Simulation summary

[r2SCAN] Cu5Si2S7 [Cc, No. 9]: lowest plasmon = 19.25 eV, width of hyperbolic range = 0.00 eV
[r2SCAN] CeAuCd [P-62m]: lowest plasmon = 8.87 eV
[r2SCAN] MgZn2-type ErRe2: lowest plasmon = 17.22 eV
[r2SCAN] In7Sn [Fm-3m, No. 225]: lowest plasmon = 11.32 eV
[r2SCAN] RhPtGa4 [I41/amd]: lowest plasmon = 14.97 eV, width of hyperbolic range = 0.00 eV
[r2SCAN] ScMgRh4Al2 [P4/mmm, No. 123]: lowest plasmon = 17.22 eV, width of hyperbolic range = 0.00 eV
[r2SCAN] RuSb [Pnma]: lowest plasmon = 20.64 eV, width of hyperbolic range = 0.00 eV
[r2SCAN] Nb2AuAl [I4/mmm, No. 139]: lowest plasmon = 17.30 eV, width of hyperbolic range = 0.00 eV
[r2SCAN] ZnMn2Se4 [Fd-3m, No. 227]: lowest plasmon = 17.99 eV
[r2SCAN] LiAm2O3 [Immm, No. 71]: lowest plasmon = 12.31 eV, width of hyperbolic range = 0.00 eV
[r2SCAN] V3Mn2Ru [P4/mmm]: lowest plasmon = 11.77 eV, width of hyperbolic range = 0.00 eV
[r2SCAN] NiRh3Zn4 [P4/mmm, No. 123]: lowest plasmon = 18.50 eV
[r2SCAN] Pd6PtAg [Fm-3m, No. 225]: lowest plasmon = 23.52 eV
[r2SCAN] MgPt5As [P4/mmm, No. 123]: lowest plasmon = 19.95 eV, width of hyperbolic range = 0.00 eV
[r2SCAN] RuPtAl2 [P4/mmm, No. 123]: lowest plasmon = 20.33 eV, width of hyperbolic range = 0.00 eV
[r2SCAN] Y6BS5 [C2/m, No. 12]: lowest plasmon = 12.92 eV
[r2SCAN] Rh3S8 [R-3, No. 148]: lowest plasmon = 21.91 eV, width of hyperbolic range = 0.01 eV
[r2SCAN] Rh2Si [Pnma, No. 62]: lowest plasmon = 23.13 eV, width of hyperbolic range = 0.00 eV
[r2SCAN] Rh7Ga [Fm-3m, No. 225]: lowest plasmon = 21.74 eV
[r2SCAN] NiRu2Al3 [Cmmm, No. 65]: lowest plasmon = 21.12 eV, width of hyperbolic range = 0.00 eV
[r2SCAN+rVV10] Cu2Te3 [C2/m, No. 12]: lowest plasmon = 16.80 eV
[r2SCAN] FeCoAl2 [P4/mmm, No. 123]: lowest plasmon = 18.69 eV
[r2SCAN] Ta6Nb5 [C2/m, No. 12]: lowest plasmon = 13.74 eV
[r2SCAN+rVV10] elemental bismuth-IV: lowest plasmon = 14.31 eV, width of hyperbolic range = 0.00 eV
[r2SCAN] Hf3NiGa2Al3 [P-62m, No. 189]: lowest plasmon = 16.23 eV, width of hyperbolic range = 0.00 eV
[r2SCAN] SrCaPd [P21/c]: lowest plasmon = 6.63 eV, width of hyperbolic range = 0.00 eV
[r2SCAN] MgNi4Al3 [R-3m]: lowest plasmon = 16.82 eV